Calculated properties

single N-for-O substitution in an amorphous oxide with cation composition In:Ga:Zn = 2:1:2, O site coordinated by one Ga (1.94 Å), two Zn (1.98, 1.99 Å) and one In (2.22 Å) in the pristine host | hybrid DFT (HSE06) (remark: a learned potential made the glass; not checked against measurements, and a related check on crystals missed; a single hole may be bound too weakly; one site in one model; includes a lasting rearrangement of the glass) | (+/0) thermodynamic transition level below the conduction band edge: 0.49 eV | (0/-) thermodynamic transition level below the conduction band edge: 0.91 eV | (+/0) thermodynamic transition level above the valence band edge: 1.91 eV | (0/-) thermodynamic transition level above the valence band edge: 1.49 eV
interstitial H in amorphous In-Ga-Zn-O with an In:Ga:Zn atomic ratio of 2:1:1, simulation cell of 171 atoms, sample ID 5 | DFT (r2SCAN) (remark: a learned potential made the glass; not checked against measurements; the RPA puts such levels lower in energy) | thermodynamic transition level (+1/-1) below E_C (most favorable site per charge state, only hydride configurations at q = -1): -1.27 eV
interstitial hydrogen in amorphous In2O3, simulation cell of 180 atoms, sample ID 5 | DFT (r2SCAN) (remark: a learned potential made the glass; not checked against measurements; the RPA puts such levels lower in energy; the trap may ionise in a larger cell) | CTL (+1/-1) depth from the CBM, most stable site at each charge: -1.18 eV
N on O's site in amorphous In-Ga-Zn oxide (In:Ga:Zn = 2:1:3), at an O site originally bonded to Ga at 1.86 Å, Zn at 1.95 Å, Ga at 1.95 Å | HSE06 (relaxed in HSE06) (remark: a learned potential made the glass; not checked against measurements, and a related check on crystals missed; the RPA puts such levels lower in energy; one site in one model; the glass itself moved as HSE06 relaxed it) | (+/-) thermodynamic transition level below the conduction band edge: 0.74 eV
interstitial molecular O2 in amorphous indium zinc oxide (In:Zn = 1:3), at a site beside a void where it rests at charge -1 as a superoxide ion, with O bonded to Zn at 2.15 Å, Zn at 2.31 Å, and O bonded to Zn at 2.06 Å, Zn at 2.21 Å | hybrid DFT (HSE06) (remark: a learned potential made the glass; not checked against measurements, and a related check on crystals missed; one site in one model) | (-/2-) thermodynamic transition level below the conduction band edge: 0.30 eV
interstitial H in amorphous In-Ga-Zn oxide (In:Ga:Zn = 2:3:1), 174-atom sample no. 7 | DFT (r2SCAN) (remark: a learned potential made the glass; not checked against measurements; the RPA puts such levels lower in energy) | thermodynamic transition level (+1/-1) below E_C (most favorable site per charge state, only hydride configurations at q = -1): -0.95 eV | CTL (+1/-1) depth from the CBM, most stable site at each charge: -0.81 eV
O-site N in amorphous In-Ga mixed oxide ([In]:[Ga] = 1:2), O site originally coordinated by three Ga at 1.90, 1.90 and 1.97 Å and one In at 2.54 Å | HSE06 (relaxed in HSE06) (remark: a learned potential made the glass; not checked against measurements, and a related check on crystals missed; one site in one model) | (+/0) thermodynamic transition level below the conduction band edge: 1.07 eV | (0/-) thermodynamic transition level below the conduction band edge: 1.93 eV | (+/-) thermodynamic transition level above the valence band edge: 1.59 eV | (+/0) thermodynamic transition level above the valence band edge: 2.02 eV | (0/-) thermodynamic transition level above the valence band edge: 1.16 eV
peroxide defect (q = +2) formed by hole self-trapping in amorphous In-Ga oxide with In:Ga = 3:1, on atoms within a few Å of an O site at the VBM, initial O–In bond lengths 2.02, 2.05 and 2.10 Å | DFT (r2SCAN) (remark: a learned potential made the glass; not checked against measurements, and a related check on crystals missed; one site in one model) | (2+/0) thermodynamic transition level below the conduction band edge: 1.25 eV | (2+/0) thermodynamic transition level above the valence band edge: 0.14 eV
single N-for-O substitution in an amorphous oxide with cation composition In:Ga:Zn = 3:1:2, first coordination shell of the O site before defect formation: Ga 1.88 Å, Zn 2.01 Å, In 2.10 Å, In 2.16 Å | DFT (r2SCAN) (remark: a learned potential made the glass; not checked against measurements, and a related check on crystals missed; a single hole may be bound too weakly; one site in one model; may include the glass's own relaxation) | (+/0) thermodynamic transition level below the conduction band edge: 0.06 eV | (0/-) thermodynamic transition level below the conduction band edge: 0.71 eV | (+/0) thermodynamic transition level above the valence band edge: 1.02 eV | (0/-) thermodynamic transition level above the valence band edge: 0.37 eV
interstitial O in amorphous In-Ga-Zn-O with an In:Ga:Zn atomic ratio of 1:2:1, site where the defect of charge 0 relaxes into a peroxide species, one O with Ga and Zn neighbors at 1.97 and 2.06 Å, its partner with In neighbors at 2.15 and 2.16 Å | hybrid DFT (HSE06) (remark: a learned potential made the glass; not checked against measurements, and a related check on crystals missed; the RPA puts such levels lower in energy; one site in one model) | (0/2-) thermodynamic transition level below the conduction band edge: 0.82 eV
O-site N dopant in low-density a-InGaZnO4 (4.75 g/cc), O site originally coordinated by Ga (1.81 Å) and two In (2.05 and 2.21 Å) | DD-PBE0 (remark: a learned potential made the glass; not checked against measurements, and a related check on crystals missed; one site in one model; may include the glass's own relaxation) | (+/-) thermodynamic transition level below the conduction band edge: 1.85 eV | (+/-) thermodynamic transition level above the valence band edge: 2.47 eV
O-site Cl in amorphous In-Ga mixed oxide ([In]:[Ga] = 1:1), average over sites | HSE06 (relaxed in HSE06) (remark: a learned potential made the glass; not checked against measurements; some of its traps are shallow in r2SCAN, and may ionise in a larger cell) | (+/-) thermodynamic transition level below the conduction band edge: -0.71 eV
self-trapped holes (a peroxide at charge +2) in amorphous In-Zn oxide (In:Zn = 2:1), on atoms within a few Å of an O site at the top of the valence band, originally bonded to Zn at 1.88 Å, Zn at 1.90 Å, In at 2.05 Å | hybrid DFT (HSE06) (remark: a learned potential made the glass; not checked against measurements, and a related check on crystals missed; one site in one model) | (2+/0) thermodynamic transition level below the conduction band edge: 1.04 eV | (2+/0) thermodynamic transition level above the valence band edge: 0.85 eV
self-trapped-hole peroxide state (q = +2) in a-In-Ga-Zn-O with In:Ga:Zn = 3:2:1, on atoms at most a few Å from an O site at the VB maximum, starting bond distances to Zn/Zn/In = 1.89/1.95/2.00 Å | DFT (r2SCAN) (remark: a learned potential made the glass; not checked against measurements, and a related check on crystals missed; a single hole may be bound too weakly; one site in one model; a lower form of another sort isn't counted) | (2+/+) thermodynamic transition level below the conduction band edge: 1.25 eV | (2+/+) thermodynamic transition level above the valence band edge: 0.17 eV
interstitial O in amorphous In-Ga-Zn-O with an In:Ga:Zn atomic ratio of 1:1:2, site whose q = 0 optimized structure is a peroxide, cation distances 1.96 Å (Zn) and 2.16 Å (In) for one O, 2.00 and 2.25 Å (both Zn) for the other | HSE06 (relaxed in HSE06) (remark: a learned potential made the glass; not checked against measurements, and a related check on crystals missed; one site in one model) | (0/-) thermodynamic transition level below the conduction band edge: 0.38 eV | (-/2-) thermodynamic transition level below the conduction band edge: 1.32 eV | (0/2-) thermodynamic transition level above the valence band edge: 1.75 eV | (0/-) thermodynamic transition level above the valence band edge: 2.22 eV | (-/2-) thermodynamic transition level above the valence band edge: 1.28 eV
O-site Cl in amorphous In-Ga mixed oxide ([In]:[Ga] = 1:5), O site originally coordinated by four Ga atoms at 1.89, 1.93, 2.06 and 2.28 Å | HISS (remark: a learned potential made the glass; not checked against measurements; one site in one model; includes a lasting rearrangement of the glass; a lower form of another sort isn't counted) | (+/-) thermodynamic transition level below the conduction band edge: -0.45 eV